Simulation summary

With optB88-vdW//rev-vdW-DF2, we obtain for CNH₂* dissociation to CNH* + H* at the (321) surface of molybdenum (remark: not checked against measurements) a ΔE_rxn (species adsorbed separately) of -0.74 eV. With rev-vdW-DF2, we obtain for AlH₃F* dissociation to AlH₃* + F* at the (0001) surface of ruthenium (remark: this method puts whole depositions too far uphill) a ΔE_rxn (species adsorbed separately) of 1.87 eV.